{"compound": "L10 TiGa", "space_group": "P4/mmm", "system": "+2.4% uniaxial strain along [001]", "method": "DFT-PBE", "lattice constant a [Å]": 2.794, "lattice constant c [Å]": 4.067, "density [g/cm³]": 6.151, "mean distance to the nearest neighbour [Å]": 2.794, "shortest distance from Ti to its first shell of neighbours [Å]": 2.794, "longest distance from Ti to its first shell of neighbours [Å]": 2.835}
{"compound": "PbGe", "space_group": "#119", "method": "DFT-r2SCAN", "volume [Å³/atom]": 25.6}